Computed values

Crystal	Case	Theory	Remark	O K-edge absorption onset at a cross section of 0.25 Mb [eV]	O K-edge XAS centroid (528–548 eV) [eV]	O K-edge NEXAFS peak position (1st of 2) [eV]	Energy of the 2nd of 2 maxima in the oxygen K-edge X-ray absorption spectrum [eV]
amorphous InGaZnO4	O atom (neighbours Zn at 1.94 Å (which has 4 O), In at 2.14 Å (5 O), In at 2.14 Å (5 O), In at 2.34 Å (7 O)), defect-free, quenched sample 7, 1 eV broadening, energy scale calibrated to ZnO's measured peak	r²SCAN with half a core hole	such values missed their lab check; a learned potential made the glass	531.53	538.50	533.6	538.9